Calculated properties

compound  space group  case  functional  remark  result
Sc adatom on a free-standing 1H-WSe<sub>2</sub> monolayer containing a single top-layer Se vacancy  -  landing site when arriving from above  r²SCAN+rVV10  -  Bader charge on the Sc atom 1.39 e; Hirshfeld magnetic moment of Sc 0.32 Bohr magnetons; total magnetic moment 1 Bohr magnetons; shortest scandium–tungsten distance 2.74 Å; shortest scandium–selenium distance 2.93 Å
one Sc atom on free-standing monolayer h-BN with an isolated B vacancy, rim-substituted by 3 O atoms  -  where the atom settles on the sheet  r²SCAN+rVV10  -  Bader charge on the Sc atom 1.33 e; Hirshfeld magnetic moment of Sc 0.80 Bohr magnetons; total magnetic moment 1 Bohr magnetons; shortest scandium–oxygen distance 1.92 Å; shortest scandium–boron distance 2.35 Å
added Sc atom in a-SiCN:H (H content 39 at.%)  -  net charge +3, mean of per-cell minimum-energy sites  r2SCAN meta-GGA  the glass is a bond-switching model  Bader charge on the Sc atom 1.94 e; total magnetic moment 0 Bohr magnetons
copper  Fm-3m  scandium on the copper sublattice at the γ<sub>us</sub> configuration for (110) slip by 1/2[1-10]  r2SCAN meta-GGA  -  scandium Bader net charge at the nearest site to the fault plane 1.55 e; d<sub>NN</sub>(Sc), site closest to fault plane 2.459 Å; net atomic charge of Sc from Bader analysis, far from the fault 1.51 e; distance between Sc and its closest neighboring atom, far from the fault 2.604 Å; V<sub>rel</sub> (far from the fault) 9.2 Å³
silicon carbide  P6<sub>3</sub>mc  Sc_Si at the (4,1) SF on (0001), 4H stacking, Zhdanov indices ordered towards the Si face, total charge -1 e  r²SCAN (VASP)  -  scandium Bader net charge at the nearest site to the fault plane 1.7 e; distance from Sc on the site closest to the fault plane to its nearest C neighbor 2.101 Å; off-center displacement of Sc at the site closest to the fault plane 0.01 Å; net atomic charge of Sc from Bader analysis, far from the fault 1.7 e; minimum Sc–C distance far from the fault plane 2.106 Å; distance of the Sc atom from its ideal site in the bulk-like region far from the fault 0.07 Å
molybdenum  Im-3m  scandium on the molybdenum sublattice at the γ<sub>us</sub> configuration for (110) slip by 1/2[1-11]  r2SCAN meta-GGA  -  scandium Bader net charge at the nearest site to the fault plane 1.37 e; d<sub>NN</sub>(Sc), site closest to fault plane 2.789 Å; net atomic charge of Sc from Bader analysis, far from the fault 1.36 e; distance between Sc and its closest neighboring atom, far from the fault 2.78 Å; V<sub>rel</sub> (far from the fault) 3.0 Å³